First-principles data

DFT (r2SCAN) run on NaCdTa2S4 (R-3m) finished: density = 6.78 g/cm³, cohesive energy = 4.89 eV/atom, states at Fermi level = 0.28 per eV per atom
DFT-PBE run on ScRhSn (Pnma) finished: density = 7.49 g/cm³, energy above competing phases = 63 meV/atom, cohesive energy = 5.12 eV/atom, states at Fermi level = 0.36 per eV per atom
DFT (r2SCAN) run on Bi4Ti3O12 (Aea2) finished: density = 7.93 g/cm³, energy above competing phases = -16 meV/atom, cohesive energy = 5.30 eV/atom; vs experimental value: density = 7.85 g/cm³ (orthorhombic)
DFT (r2SCAN) run on Rb2W2O7 (P21/c) finished: density = 6.34 g/cm³, energy above competing phases = -19 meV/atom, cohesive energy = 5.78 eV/atom
DFT (r2SCAN) run on L21 Co2MnSb finished: density = 9.18 g/cm³, energy above competing phases = -22 meV/atom, cohesive energy = 3.97 eV/atom, states at Fermi level = 0.20 per eV per atom
DFT (r2SCAN) run on AgZnAl (P-3m1) finished: density = 7.02 g/cm³, energy above competing phases = 41 meV/atom, cohesive energy = 2.64 eV/atom, states at Fermi level = 0.26 per eV per atom
r2SCAN+rVV10 run on wurtzite MgTe finished: density = 3.77 g/cm³, energy above competing phases = -493 meV/atom, cohesive energy = 3.19 eV/atom; vs experimental value: density = 3.85 g/cm³ (wurtzite); MgTe (phase not stated): cohesive energy = 2.86 eV per atom (four-coordinate structure)
DFT (r2SCAN) run on ordered K0.5Na0.5 (P63/mmc) finished: density = 0.92 g/cm³, cohesive energy = 0.95 eV/atom, states at Fermi level = 0.611 per eV per atom
DFT (r2SCAN) run on PaPtP (P63/mmc) finished: density = 13.24 g/cm³, energy above competing phases = 24 meV/atom, cohesive energy = 6.35 eV/atom, states at Fermi level = 0.67 per eV per atom
DFT (r2SCAN) run on M-Nb2O5 finished: density = 4.44 g/cm³, energy above competing phases = 16 meV/atom, cohesive energy = 6.74 eV/atom; vs experimental value: density = 4.4 g/cm³ (M, X-ray density); Nb2O5 (phase not stated): cohesive energy = 6.85 eV per atom (atomization enthalpy at 298 K, from measured heats, thermochemical cycle)
r2SCAN+rVV10 run on Ba2VN3 (Cmce) finished: density = 5.59 g/cm³, cohesive energy = 5.32 eV/atom
DFT (r2SCAN) run on PaUN2 (P4/mmm) finished: density = 13.83 g/cm³, cohesive energy = 6.99 eV/atom, states at Fermi level = 0.868 per eV per atom
DFT (r2SCAN) run on Cu4Zn3Ga (Im-3m) finished: density = 8.59 g/cm³, energy above competing phases = 19 meV/atom, cohesive energy = 2.96 eV/atom, states at Fermi level = 0.22 per eV per atom
DFT (r2SCAN) run on TiOF2 (C2/m) finished: density = 3.29 g/cm³, cohesive energy = 5.82 eV/atom; vs experimental value: TiOF2 (cubic, Pm-3m): density = 3.09 g/cm³ (X-ray diffraction)
DFT (r2SCAN) run on As2P2S (Cmcm) finished: density = 3.07 g/cm³, cohesive energy = 3.09 eV/atom
DFT (r2SCAN) run on Cs2W2O7 (P21/c) finished: density = 6.10 g/cm³, energy above competing phases = 22 meV/atom, cohesive energy = 5.75 eV/atom
DFT (r2SCAN) run on LiAgSn2Te3 (R3m) finished: density = 6.03 g/cm³, energy above competing phases = 27 meV/atom, cohesive energy = 2.94 eV/atom
DFT (r2SCAN) run on Mn2Pd4InSn (R-3m) finished: density = 9.82 g/cm³, energy above competing phases = -4 meV/atom, cohesive energy = 4.11 eV/atom, states at Fermi level = 0.37 per eV per atom
rev-vdW-DF2 run on TiSBr (Pmmn) finished: density = 4.15 g/cm³, energy above competing phases = 6 meV/atom, states at Fermi level = 0.51 per eV per atom
DFT (r2SCAN) run on Cs3AgO (Pm-3m) finished: density = 4.31 g/cm³, energy above competing phases = 108 meV/atom, cohesive energy = 2.15 eV/atom
DFT (r2SCAN) run on LaOs (P63/mmc) finished: density = 10.45 g/cm³, energy above competing phases = -32 meV/atom, cohesive energy = 6.20 eV/atom, states at Fermi level = 0.40 per eV per atom
r2SCAN+rVV10 run on BaAgF5 (I-4m2) finished: density = 4.30 g/cm³, energy above competing phases = 181 meV/atom, cohesive energy = 3.77 eV/atom
DFT (r2SCAN) run on BaZn4 (I4/mmm) finished: density = 6.07 g/cm³, cohesive energy = 1.78 eV/atom, states at Fermi level = 0.667 per eV per atom
r2SCAN+D4 run on Ga4P3SCl (Pnma) finished: density = 3.77 g/cm³, energy above competing phases = 4 meV/atom